Calculated properties

According to r2SCAN meta-GGA, Sc4Si [C2/c] has a net magnetic moment of 0.00 μB per atom.

At the r2SCAN meta-GGA level, Y3N [P63/mcm] shows a net magnetic moment of 0.43 μB per atom.

According to r2SCAN+U, CaCu3Ni2W2O12 [Pn-3] has a net magnetic moment of 0.00 μB per atom.

At the DFT (PBEsol) level, LuYMn4 [I-4m2] shows a net magnetic moment of 0.00 μB per atom.

At the rev-vdW-DF2 level, Pd3Al2S6 [Im-3m] shows a net magnetic moment of 0.00 μB per atom.

At the r2SCAN meta-GGA level, hexagonal Pt2Si shows a net magnetic moment of 0.00 μB per atom.

At the r2SCAN meta-GGA level, Cd3(BO3)2 [R-3c] shows a net magnetic moment of 0.00 μB per atom.

At the r2SCAN meta-GGA level, Sc2In3Ti6S16 [R3m] shows a net magnetic moment of 0.00 μB per atom.

At the r2SCAN meta-GGA level, Mo3BN5 [P1] shows a net magnetic moment of 0.03 μB per atom.

According to r2SCAN meta-GGA, Ag2TiF6 [P42/mnm] has a net magnetic moment of 0.00 μB per atom.

At the r2SCAN+rVV10 level, Mg2Sc2Te5 [C2/m] shows a net magnetic moment of 0.00 μB per atom.

At the r2SCAN meta-GGA level, MnScN2 [P-3m1] shows a net magnetic moment of 0.00 μB per atom.